First-principles data

Calculations on an AgTlO2(11-20) slab [R-3m] (3.4 Å thick film) with DFT (PBEsol) yield a surface energy of 0.50 J m⁻².
With DFT (PBEsol), we obtain for ScCo2Mg [Cmcm] a ΔH_f of -0.06 eV per atom.
With vdW-DF, we obtain for an YAsSe(010) slab [Pnma] (5.8 Å thick film) (remark: doubtful: it includes the strain energy of another functional's geometry) a surface energy of 1.15 J m⁻².
Calculations on the (110) surface of TaV4Mo5 [P4/mmm] (8.7 Å film) with r2SCAN meta-GGA yield a surface energy of 2.80 J m⁻².
With DFT (PBEsol), we obtain for a neutral Sn monovacancy (next to 3 Ge and 1 Sn) in Sn2GeSi [P-6m2] (32-atom supercell, referenced to the pure elements) a formation energy E_f of 2.33 eV.
With DFT (PBEsol), we obtain for a neutral O interstitial in PbFe2HfO6 [Amm2] (30-atom cell, from the pure elements) (remark: not the ground state) a formation energy E_f of 0.49 eV.
With MS2, we obtain for a neutral Ag antisite on the Al site (12-fold site) in YAg4Al8 [C2/m] (26-atom supercell, referenced to the pure elements) (remark: doubtful: it includes the strain energy of another functional's geometry) a formation energy E_f of -0.47 eV.
Calculations on neutral interstitial Cu in MnAt2 [C2/m] (36-atom supercell) with DFT (PBEsol) yield a computed width of the largest electronic gap close to E_F of 0.923 eV and a computed occupied-unoccupied gap of 0.000 eV.
Calculations on Hg4Se3S [Cm] with r2SCAN meta-GGA yield a ΔH_f of -0.24 eV per atom.
Calculations on a CoPdNi3(11-20) slab [R3m] (3.8 Å thick film) with DFT-LDA (remark: doubtful: it includes the strain energy of another functional's geometry) yield a surface energy of 2.86 J m⁻².
Calculations on CdHg2S3 [Cmc21] with PET-MAD-S 1.6 (machine-learned potential) yield a mean atomic volume of 25.9 A^3/atom.
Calculations on substitutional Nb on the Te site in a sheet of ZrTeS4 (on 1 of 6 sublattice sites) with PET-OMat-S (machine-learned potential) yield a substitutional energy of -2.79 eV.
With SevenNet-0+D3(BJ) (machine-learned potential), we obtain for substitutional Sn on the Te site in hexagonal gallium telluride [P63/mmc] (on 1 of 16 sublattice sites) a substitutional energy of 1.16 eV.
With DFT (PBEsol), we obtain for HfTiMnRh [P4mm] a bulk modulus K of 199 GPa.
Calculations on a neutral Ga antisite on the Sn site (site 2 of 3) in Sr2Mg3GaSn4 [P-4m2] (30-atom supercell, referenced to the pure elements) with DFT-LDA (remark: doubtful: it includes the strain energy of another functional's geometry) yield a formation energy E_f of 0.38 eV.
Calculations on a Pt4Ni5(110) slab [C2/m] (10.0 Å thick film) with r2SCAN meta-GGA yield an average nearest-neighbor distance ⟨d_NN⟩ of 2.529 Å, a height difference between the highest and lowest nuclei in the film of 8.893 Å and a shortest interatomic distance of 2.446 Å.
With HSE06 hybrid DFT, we obtain for a ZrNiSi(11-20) slab [P63mc] (6.0 Å thick film) (remark: doubtful: the cells may differ in a second way, such as a distortion that only some of them made, so their differences needn't come from the stated change) a DOS within ~0.2 eV of E_F of 0.438 states/eV per atom.
Calculations on Al4SeS3Te2 [Cm] with r2SCAN meta-GGA yield a ΔH_f of -1.00 eV per atom.
Calculations on substitutional As on the Sb site in Y3Cu3Sb4 [I-43d] (on 1 of 16 sublattice sites) with r2SCAN+SOC (remark: doubtful: it includes the strain energy of another functional's geometry) yield a substitutional energy of -0.17 eV.
Calculations on substitutional Rb on the Sr site in SrO2 (strontium peroxide) [Cmcm] (on 1 of 12 sublattice sites) with mBEEF yield a M_tot per cell of 1 μB and a maximum local spin moment of 0.248 μB.
With HSEsol, we obtain for a BaCaZn(110) slab [P4/nmm] (10.9 Å thick film) a DOS within ~0.2 eV of E_F of 0.856 states/eV per atom.
With HSE06 hybrid DFT, we obtain for substitutional Zr on the Ti site (14-fold site) in Ti4GeN2 [Cmcm] (on 1 of 24 sublattice sites) a DOS within ~0.4 eV of E_F of 0.354 states/eV per atom.
Calculations on Sc12In3Sn [P4/mmm] with r2SCAN meta-GGA (remark: doubtful: the average over energy may be far from the value at the Fermi level itself, and can even change the other way) yield a DOS within ~0.4 eV of E_F of 1.465 states/eV per atom.
Calculations on a NdRhSi3(100) slab [I4mm] (4.2 Å thick film) with DFT (PBEsol) yield an average nearest-neighbor distance ⟨d_NN⟩ of 2.510 Å, a height difference between the highest and lowest nuclei in the film of 2.347 Å and a shortest interatomic distance of 2.364 Å.